Computed values

1. MoIr7 [Fm-3m]: rMS-RPBEl near-Fermi-level density of states (DOS, window half-width ≈ 0.4 eV) 0.764 states/eV per atom
2. Nb4N5 [I4/m], Sn_Nb center, 1 in 16: GGA-PBEsol near-Fermi-level density of states (DOS, window half-width ≈ 0.4 eV) 0.236 states/eV per atom